Computed values

Si occupying an Al site at the coincidence-site-lattice Σ7 (321)[-111] symmetric tilt boundary in CsCl-type RuAl, substituting for Al 2.3 Å from the boundary plane, one solute atom per 1.00 nm² / r2SCAN meta-GGA (remark: not checked against measurements) / segregation energy relative to a substitutional site in bulk RuAl (negative = favorable segregation): 0.11 eV